DFT results

formula, symmetry, case, theory, atomic volume [Å3/atom]
WMoS2Se2, P-6m2, -4.5% biaxial strain in the (0001) plane, MACE-MPA-0+D3(BJ) (machine-learned potential), 18
V2W3C2N3, Pm, -3% biaxial strain in the (001) plane, CHGNet 0.3.0 (machine-learned potential), 10